Calculations on the gas-phase dissociative ionization e⁻ + MoO2Cl2(SMe2) → MoO2Cl2 + Me2S⁺ + 2 e⁻ with r2SCAN-D4//ωB97X-D3(BJ) (remark: not checked against measurements) yield a thermochemical threshold energy at 0 K of 8.97 eV.
With PBE0-D3(BJ)//ωB97X-D3(BJ), we obtain for the gas-phase dissociative ionization e⁻ + W(O)H2 → WH2⁺ (rearranged) + O + 2 e⁻ (remark: not checked against measurements) a thermochemical threshold energy at 0 K of 15.70 eV.
With r2SCAN-D4//ωB97X-D3(BJ), we obtain for the electron-induced heterolytic cleavage PbOF₂ → PbF₂⁺ + O⁻ in the gas phase (remark: not checked against measurements) a thermochemical threshold energy at 0 K of 10.42 eV.
With CCSD(T)//ωB97X-D3(BJ), we obtain for dissociative electron ionisation of an isolated GaH(OH)₂ molecule into GaH(OH)⁺, neutral OH and 2 outgoing electrons (remark: not checked against measurements) a thermochemical threshold energy at 0 K of 11.84 eV.
Calculations on the electron-induced heterolytic cleavage SiH(NH₂) → Si(NH₂)⁺ + H⁻ in the gas phase with CCSD(T)//ωB97X-D3(BJ) (remark: not checked against measurements) yield a thermochemical threshold energy at 0 K of 9.31 eV.
Calculations on the gas-phase dissociative electron attachment e⁻ + Mn(MeCp)(CO) → Mn(CO) + MeCp⁻ with B2GP-PLYP-D3(BJ)//ωB97X-D3(BJ) (remark: not checked against measurements; spin-contaminated; a ligand is only loosely held, with no true bond) yield a thermochemical threshold energy at 0 K of 0.92 eV.
With PBE0-D3(BJ)//ωB97X-D3(BJ), we obtain for the dissociation of an isolated TiHCl molecule into TiCl and H⁻ upon capture of a free electron (remark: not checked against measurements) a thermochemical threshold energy at 0 K of 2.06 eV.
Calculations on the gas-phase dissociative ionization e⁻ + RhCp(C2H4)(CO) → Rh(C2H4)(CO)⁺ + Cp + 2 e⁻ with r2SCAN-D4//ωB97X-D3(BJ) (remark: not checked against measurements; a ground state's spin is unsure) yield a thermochemical threshold energy at 0 K of 10.89 eV.
With PBE0-D3(BJ)//ωB97X-D3(BJ), we obtain for the dissociation of an isolated BBrI₂ molecule into BBrI and I⁻ upon capture of a free electron (remark: not checked against measurements) a thermochemical threshold energy at 0 K of 0.39 eV.
With ωB97M-V//ωB97X-D3(BJ), we obtain for the gas-phase dissociative ionization e⁻ + HNMe2 → NMe2⁺ + H + 2 e⁻ (parent molecule: dimethylamine) (remark: a ground state's spin is unsure; the ion is taken intact, though it has a lower isomer) a thermochemical threshold energy at 0 K of 12.74 eV.
With B2GP-PLYP-D3(BJ)//ωB97X-D3(BJ), we obtain for the gas-phase ion-pair formation e⁻ + SiF2(NHMe) → SiF2⁻ + NHMe⁺ (rearranged) + e⁻ (remark: not checked against measurements) a thermochemical threshold energy at 0 K of 8.01 eV.
Calculations on the gas-phase dissociative electron attachment e⁻ + Si(OMe)(OEt) → Si(OEt) + OCH3⁻ with B2GP-PLYP-D3(BJ)//ωB97X-D3(BJ) (remark: not checked against measurements) yield a thermochemical threshold energy at 0 K of 3.24 eV.
Calculations on Ru(CO)₃⁺ formation from gas-phase RuF(CO)₃ (e⁻ + RuF(CO)₃ → Ru(CO)₃⁺ + F + 2e⁻) with PBE0-D3(BJ)//ωB97X-D3(BJ) (remark: not checked against measurements) yield a thermochemical threshold energy at 0 K of 11.60 eV.
With r2SCAN-D4//ωB97X-D3(BJ), we obtain for the gas-phase dissociative electron attachment e⁻ + WO2(OiPr)2 → WO(OiPr)2⁻ + O (remark: not checked against measurements) a thermochemical threshold energy at 0 K of 6.87 eV.
With r2SCAN-D4//ωB97X-D3(BJ), we obtain for the gas-phase dissociative electron attachment e⁻ + SnCl2(OMe) → SnCl(OMe) + Cl⁻ (remark: not checked against measurements) a thermochemical threshold energy at 0 K of -1.58 eV.
Calculations on dissociative electron ionisation of an isolated MgH(NH₂) molecule into MgH⁺, neutral NH₂ and 2 outgoing electrons with PBE0-D3(BJ)//ωB97X-D3(BJ) (remark: not checked against measurements) yield a thermochemical threshold energy at 0 K of 10.48 eV.
Calculations on the gas-phase dissociative ionization e⁻ + In(OMe)2 → In(OMe) + OCH3⁺ (rearranged) + 2 e⁻ with ωB97M-V//ωB97X-D3(BJ) (remark: not checked against measurements) yield a thermochemical threshold energy at 0 K of 8.24 eV.
With r2SCAN-D4//ωB97X-D3(BJ), we obtain for dissociative electron ionisation of an isolated W(C₂H₄)(CO)₅ molecule into W(C₂H₄)(CO)₄⁺, neutral CO and 2 outgoing electrons (remark: not checked against measurements) a thermochemical threshold energy at 0 K of 9.69 eV.
With r2SCAN-D4//ωB97X-D3(BJ), we obtain for the gas-phase dissociative electron attachment e⁻ + PbMe4 → PbMe3 + CH3⁻ (remark: not checked against measurements) a thermochemical threshold energy at 0 K of 2.27 eV.
Calculations on the gas-phase dissociative electron attachment e⁻ + MoCl5(NHMe) → MoCl4(NHMe)⁻ + Cl with r2SCAN-D4//ωB97X-D3(BJ) (remark: not checked against measurements) yield a thermochemical threshold energy at 0 K of -1.73 eV.
With PBE0-D3(BJ)//ωB97X-D3(BJ), we obtain for the gas-phase dissociative electron attachment e⁻ + SnCl2(NH2)2 → SnCl2(NH2) + NH2⁻ (remark: not checked against measurements) a thermochemical threshold energy at 0 K of 2.35 eV.
With r2SCAN-D4//ωB97X-D3(BJ), we obtain for the gas-phase dissociative ionization e⁻ + WO2Me → W(O)Me + O⁺ + 2 e⁻ (remark: not checked against measurements) a thermochemical threshold energy at 0 K of 21.35 eV.
With PBE0-D3(BJ)//ωB97X-D3(BJ), we obtain for dissociative electron ionisation of an isolated TaCl₃(NH₂) molecule into TaCl₃⁺, neutral NH₂ and 2 outgoing electrons (remark: not checked against measurements) a thermochemical threshold energy at 0 K of 11.60 eV.
With PBE0-D3(BJ)//ωB97X-D3(BJ), we obtain for the gas-phase dissociative electron attachment e⁻ + SiCl2(OMe) → SiCl(OMe)⁻ + Cl (remark: not checked against measurements) a thermochemical threshold energy at 0 K of 2.30 eV.
Calculations on the ionizing electron–RuI(CO)₄ collision producing RuI(CO)₃ + CO⁺ + 2e in the gas phase with r2SCAN-D4//ωB97X-D3(BJ) (remark: not checked against measurements) yield a thermochemical threshold energy at 0 K of 15.22 eV.
Calculations on the gas-phase electron-impact dissociative ionization RuO₂I₂ + e⁻ → O⁺ + RuOI₂ + 2e⁻ with PBE0-D3(BJ)//ωB97X-D3(BJ) (remark: not checked against measurements; a ground state's spin is unsure) yield a thermochemical threshold energy at 0 K of 17.80 eV.
Calculations on the gas-phase dissociative electron attachment e⁻ + HfF4(OMe2) → HfF3(OMe2)⁻ + F with r2SCAN-D4//ωB97X-D3(BJ) (remark: not checked against measurements) yield a thermochemical threshold energy at 0 K of 6.53 eV.
Calculations on the gas-phase ion-pair formation e⁻ + SeCl(SMe) → Se(SMe)⁺ + Cl⁻ + e⁻ with ωB97M-V//ωB97X-D3(BJ) (remark: not checked against measurements) yield a thermochemical threshold energy at 0 K of 7.29 eV.
Calculations on the gas-phase dissociative electron attachment e⁻ + TiCp(NH2)2 → TiCp(NH2) + NH2⁻ with ωB97M-V//ωB97X-D3(BJ) (remark: not checked against measurements) yield a thermochemical threshold energy at 0 K of 3.19 eV.
Calculations on the gas-phase dissociative ionization e⁻ + TeMe(SH) → Te(SH) + CH3⁺ + 2 e⁻ with B2GP-PLYP-D3(BJ)//ωB97X-D3(BJ) (remark: not checked against measurements) yield a thermochemical threshold energy at 0 K of 11.89 eV.
Calculations on the gas-phase dissociative electron attachment e⁻ + HfClBr2 → HfBr2⁻ + Cl with r2SCAN-D4//ωB97X-D3(BJ) (remark: not checked against measurements) yield a thermochemical threshold energy at 0 K of 4.10 eV.
Calculations on the gas-phase ion-pair formation e⁻ + W(CO)5(CNMe) → W(CO)5⁺ + CNMe⁻ (as loosely held pieces) + e⁻ (CNMe: methyl isocyanide) with ωB97M-V//ωB97X-D3(BJ) (remark: not checked against measurements; far from the other functionals) yield a thermochemical threshold energy at 0 K of 10.24 eV.